formula, system, theory, remark, result
a-Si3N4 with 4.3 NH2/nm² and 4.3 NH/nm², "reaction N-H* + Hf(OiPr)4 → N-Hf(OiPr)3* + iPrOH (Hf(OiPr)4 = tetraisopropoxohafnium) at a full inhibitor layer of acetylacetone (enol) (bound by Hacac + NH2* → C5H7O2* + NH3; 3.4 per nm²), A = 1.16 nm² per cell", rev-vdW-DF2//r2SCAN+rVV10, "not checked against measurements; from a constrained structure, not a true saddle; its edge-sharing tetrahedra may be unusually reactive; one patch of a glass that a learned potential made; the slab has a lower form", "transition-state energy relative to the separated reactants 4.50 eV; TS energy on the inhibited surface relative to that on the uninhibited surface, each at its best site 5.37 eV"
bare W(110), "reaction Hf(NMe2)4 → Hf(NMe2)3* + NMe2* (Hf(NMe2)4 = tetrakis(dimethylamido)hafnium) at a full inhibitor layer of trimethoxy(phenyl)silane (bound by SiPh(OMe)3 → SiC9H13O3* + ½ H2; 1.3 per nm²), 1.48 nm² cell", optB88-vdW//r2SCAN+rVV10, not checked against measurements, "transition-state energy relative to the separated reactants -0.13 eV; activation barrier from the adsorbed state 1.17 eV; TS energy on the inhibited surface relative to that on the uninhibited surface, each at its best site 2.83 eV; adsorbed-product state energy with respect to the isolated reactants -1.13 eV"
CaMgSi2O6 in non-crystalline form, "reaction Ca-O + H2O → Ca-OH + H-O of one molecule with one Ca-O bond, at one representative 2.27 Å Ca–O bond, attacked Ca coordinated by 6 O, leaving O by 1 Si and 2 Ca at 117° and 135° to that bond", PBE0-D3(BJ) on r2SCAN+rVV10 geometries, "barely checked against measurements; a learned potential made the glass; other bonds change too; probably about 0.2 eV too low, to judge by coupled cluster on molecules; the search is unsure in glasses with a metal; the attacked bond doesn't fully break", transition-state energy relative to the gas-phase molecule and pristine glass 1.26 eV
amorphous HfO2 with 6.7 OH per 100 Å² of surface, "reaction O-[C6H15Si]* + HfCp(NMe2)3 → O-Hf(C5H5)(NMe2)2* + [C6H15Si]NMe2 (HfCp(NMe2)3 = (cyclopentadienyl)tris(dimethylamido)hafnium) at a full inhibitor layer of butyl(dimethylamino)dimethylsilane (bound by SiMe2(nBu)(NMe2) + H* → SiC6H15* + C2H7N; 2.5 per nm²), A = 1.19 nm² per cell", r2SCAN+rVV10, "not checked against measurements; from a constrained structure, not a true saddle; one patch of a glass that a learned potential made", transition-state energy relative to the separated reactants 3.62 eV; activation barrier from the adsorbed state 4.37 eV
amorphous Ta2O5 with 4.7 OH per nm², "reaction Hf(NMe2)4 → HfC8H24N4(H2)* (in which the surface's O-H bond parts, with what it took from the surface in brackets; Hf(NMe2)4 = tetrakis(dimethylamido)hafnium) at a full inhibitor layer of bis(dimethylamino)dimethylsilane (bound by SiMe2(NMe2)2 + H* → SiC4H12N* + C2H7N; 3.1 per nm²), less one molecule per cell,, 1.27 nm² cell", HSE06-D3(BJ)//r2SCAN+rVV10, "not checked against measurements; a lower path may exist; from a constrained structure, not a true saddle; one patch of a glass that a learned potential made; the slab has a lower form", transition-state energy relative to the separated reactants -0.20 eV; activation barrier from the adsorbed state 0.76 eV
"hydroxylated monoclinic ZrO2(-111), with 4.5 bridging OH per nm²", "reaction Mo(NMe2)4 → Mo(NMe2)3* + NMe2* (with further changes of bonds; Mo(NMe2)4 = tetrakis(dimethylamido)molybdenum), 1.33 nm² cell", optB88-vdW//r2SCAN+rVV10, r2SCAN+rVV10 missed its lab check on barriers; a lower path may exist; its electronic state is in doubt, transition-state energy relative to the separated reactants -0.26 eV
amorphous SiO2 with 4.1 OH per nm², "reaction O-H* + Hf(NMe2)4 → O-Hf(NMe2)3* + HNMe2 (Hf(NMe2)4 = tetrakis(dimethylamido)hafnium) at a full inhibitor layer of acetic acid (bound by AcOH + OH* → C2H3O2* + H2O; 3.4 per nm²), 1.45 nm² cell", rev-vdW-DF2//r2SCAN+rVV10, "not checked against measurements; from a constrained structure, not a true saddle; one patch of a glass that a learned potential made; the slab has a lower form", transition-state energy relative to the separated reactants 0.32 eV; activation barrier from the adsorbed state 1.14 eV
OSG (SiCOH) with two methyl groups per three Si atoms (modeled as Si27C18O45H54), "reaction Si-O + HBr → Si-Br + H-O of one molecule with one Si-O bond, 3 typical bonds, averaged", r2SCAN on r2SCAN+rVV10 geometries, "barely checked against measurements; the glass is a bond-switching model; probably about 0.2 eV too low, to judge by coupled cluster on molecules", transition-state energy relative to the gas-phase molecule and pristine glass 1.56 eV; Ea (from the molecule's lowest state next to the bond) 1.66 eV
SrTiO3 in non-crystalline form, "reaction Ti-O + H2O → Ti-OH + H-O of one molecule with one Ti-O bond, 3 typical bonds, averaged", r2SCAN on r2SCAN+rVV10 geometries, "barely checked against measurements; a learned potential made the glass; probably about 0.2 eV too low, to judge by coupled cluster on molecules; the search is unsure in glasses with a metal; at some sites the attacked bond doesn't fully break; at some sites a higher saddle may lie on the way", transition-state energy relative to the gas-phase molecule and pristine glass 0.79 eV
bare Ru(0001) surface, "reaction Hf(NEtMe)4 → C12H31HfN4* + H* (by C-H scission; Hf(NEtMe)4 = tetrakis(ethylmethylamido)hafnium) at a full inhibitor layer of butanethiol (bound by BuSH → C4H9S* + ½ H2; 5.7 per nm²), A = 1.57 nm² per cell", rev-vdW-DF2//r2SCAN+rVV10, "not checked against measurements; from a constrained structure, not a true saddle", "transition-state energy relative to the separated reactants 5.62 eV; activation barrier from the adsorbed state 6.19 eV; TS energy on the inhibited surface relative to that on the uninhibited surface, each at its best site 8.32 eV"
pristine (100) surface of TiN, "reaction [C2H3O2]* + Mo(C6H6)2 → [C2H3O2]Mo(C6H6)* + C6H6 at a full inhibitor layer of acetic acid (bound by AcOH → C2H3O2* + ½ H2; 5.6 per nm²), A = 1.78 nm² per cell", r2SCAN+rVV10, "not checked against measurements; a structure isn't fully relaxed; from a constrained structure, not a true saddle", transition-state energy relative to the separated reactants 3.13 eV
bare Mo(110) surface, "reaction Hf(NMe2)4 → C8H23HfN4* + H* (by C-H scission; Hf(NMe2)4 = tetrakis(dimethylamido)hafnium) at a full inhibitor layer of pyridine (bound by pyridine → C5H4N* + ½ H2; 4.6 per nm²), A = 1.54 nm² per cell", r2SCAN+rVV10, not checked against measurements, "transition-state energy relative to the separated reactants 1.46 eV; activation barrier from the adsorbed state 2.16 eV; TS energy on the inhibited surface relative to that on the uninhibited surface, each at its best site 4.71 eV"
"Si28B6P4O75 glass (a borophosphosilicate with Si, B and P in the atomic proportions 14:3:2)", "reaction B-O + H2O → B-OH + H-O of one molecule with one B-O bond, 3 typical bonds, averaged", r2SCAN on r2SCAN+rVV10 geometries, "barely checked against measurements; the glass is a bond-switching model; probably about 0.2 eV too low, to judge by coupled cluster on molecules", transition-state energy relative to the gas-phase molecule and pristine glass 0.97 eV; Ea (from the molecule's lowest state next to the bond) 1.33 eV
amorphous Al2O3 with 7.2 OH per nm², "reaction Mo(MeCp)(CO)2(NO) → Mo(MeCp)(CO)(NO)* + CO (Mo(MeCp)(CO)2(NO) = dicarbonyl(methylcyclopentadienyl)(nitrosyl)molybdenum) at a full inhibitor layer of acetylacetone (enol) (bound by Hacac + OH* → C5H7O2* + H2O; 3.6 per nm²), 1.11 nm² cell", optB88-vdW//r2SCAN+rVV10, "not checked against measurements; a surface atom is drawn up, over an unknown barrier; an unconfirmed saddle; one patch of a glass that a learned potential made; the slab has a lower form", "transition-state energy relative to the separated reactants 1.54 eV; activation barrier from the adsorbed state 2.32 eV; TS energy on the inhibited surface relative to that on the uninhibited surface, each at its best site 1.51 eV"
Si36N22C28H54 model of a-SiCN:H at 39 at% H, "reaction Si-N + HBr → Si-Br + H-N of one molecule with one Si-N bond, one site chosen for a low-lying TS, bond length 1.76 Å, attacked Si neighbors: 1 H + 1 N + 2 C, leaving N neighbors: 3 Si, angles to the bond: 112°, 128°", r2SCAN on r2SCAN+rVV10 geometries, "barely checked against measurements; the glass is a bond-switching model; probably about 0.2 eV too low, to judge by coupled cluster on molecules; a higher saddle may lie on the way", transition-state energy relative to the gas-phase molecule and pristine glass 0.52 eV
amorphous MoO3 with 4.1 OH per nm² (a model of molybdenum's native oxide), "reaction [C4H9S]* + MoCl5 → Cl* + [C4H9S]MoCl4 at a full inhibitor layer of butanethiol (bound by BuSH + OH* → C4H9S* + H2O; 4.1 per nm²), less one molecule per cell,, 1.46 nm² cell", rev-vdW-DF2//r2SCAN+rVV10, not checked against measurements; one patch of a glass that a learned potential made, transition-state energy relative to the separated reactants -0.10 eV; activation barrier from the adsorbed state 0.68 eV
Al2SiO5 in non-crystalline form, "reaction Si-O + H2O → Si-OH + H-O of one molecule with one Si-O bond, scission of a representative 1.6 Å bond, with 4 O around the attacked silicon and 2 Si subtending 137° at the leaving oxygen", PBE0-D3(BJ) on r2SCAN+rVV10 geometries, "barely checked against measurements; a learned potential made the glass; other bonds change too; probably about 0.2 eV too low, to judge by coupled cluster on molecules; the search is unsure in glasses with a metal; the attacked bond doesn't fully break; a higher saddle may lie on the way", transition-state energy relative to the gas-phase molecule and pristine glass 1.66 eV
"disordered RuO2/Ru(0001) with 3.8 OH nm⁻², a stand-in for ruthenium's native oxide", "reaction Ru(tmm)(CO)3 → Ru(tmm)(CO)2* + CO (Ru(tmm)(CO)3 = tricarbonyl(trimethylenemethane)ruthenium) at a full inhibitor layer of aniline (bound by aniline + OH* → C6H6N* + H2O; 3.8 per nm²), less one molecule per cell,, A = 1.57 nm² per cell", rev-vdW-DF2//r2SCAN+rVV10, "not checked against measurements; from a constrained structure, not a true saddle; its electronic state is in doubt; one patch of a glass that a learned potential made; the true top may be higher", "transition-state energy relative to the separated reactants 0.97 eV; activation barrier from the adsorbed state 1.76 eV; TS energy on the inhibited surface relative to that on the uninhibited surface, each at its best site 0.39 eV"
bare Cu(111) surface, "reaction HfI4 → HfI3* + I* at a full inhibitor layer of 3-hexyne (bound by hexyne → C6H9* + ½ H2; 2.7 per nm²), less one molecule per cell,, A = 1.48 nm² per cell", optB88-vdW//r2SCAN+rVV10, "not checked against measurements; the inhibitors move aside, over an unknown barrier", "transition-state energy relative to the separated reactants -2.16 eV; activation barrier from the adsorbed state 0.05 eV; TS energy on the inhibited surface relative to that on the uninhibited surface, each at its best site -0.20 eV; adsorbed-product state energy with respect to the isolated reactants -2.48 eV"
amorphous SiBCN containing 8 atomic percent hydrogen (modeled as Si28B24N54C8H10), "reaction Si-C + H2O → Si-OH + H-C of one molecule with one Si-C bond, a single typical 1.81 Å bond between the attacked Si (bound to 2 N, 2 C) and the leaving C (bound to 2 B, 2 Si, angles to the bond 81°, 104°, 132°)", rev-vdW-DF2 on r2SCAN+rVV10 geometries, "barely checked against measurements; the glass is a bond-switching model; other bonds change too; this glass's gap and easiest reactions may be those of defects; probably about 0.2 eV too low, to judge by coupled cluster on molecules; the attacked bond doesn't fully break", transition-state energy relative to the gas-phase molecule and pristine glass 2.30 eV; Ea (from the molecule's lowest state next to the bond) 3.01 eV
"H-capped silicon (100)-(2×1) surface, one H on each atom of the dimers", "reaction [C4H9O3P]H* + Hf(NMe2)4 → [C4H9O3P]Hf(NMe2)3* + HNMe2 (Hf(NMe2)4 = tetrakis(dimethylamido)hafnium) at a full inhibitor layer of butylphosphonic acid (bound by BuPO3H2 + H* → PC4H10O3* + H2; 5.1 per nm²), less one molecule per cell,, A = 1.18 nm² per cell", r2SCAN+rVV10, not checked against measurements, transition-state energy relative to the separated reactants 0.53 eV; activation barrier from the adsorbed state 1.21 eV; adsorbed-product state energy with respect to the isolated reactants -0.32 eV; reaction energy between isolated reactants and isolated products -0.65 eV
silicon-rich hydrogenated amorphous silicon nitride (SiN:H) with 13% H (modelled as Si52N56H16), "reaction Si-N + NH3 → Si-NH2 + H-N of one molecule with one Si-N bond, at one 1.83 Å bond picked for a low product, with the attacked Si bonded to 3 N and 1 Si, and the leaving N to 3 Si at angles of 114° and 125° to the bond", rev-vdW-DF2 on r2SCAN+rVV10 geometries, "barely checked against measurements; the glass is a bond-switching model; probably about 0.2 eV too low, to judge by coupled cluster on molecules", transition-state energy relative to the gas-phase molecule and pristine glass 0.80 eV; Ea (from the molecule's lowest state next to the bond) 1.31 eV